Calculated properties

A thin (111)-oriented layer of CaCd<sub>3</sub> (about 13 Å thick, with Bi for the outermost Ca) was studied in DFT-PBEsol (remark: doubtful), where its density of states within about 0.2 eV of the Fermi energy equals 0.541 states/eV per atom. monoclinic MoSSe in Cm, No. 8 was studied in rev-vdW-DF2, where its orientationally averaged effective hole mass (harmonic average) equals 0.884 m0.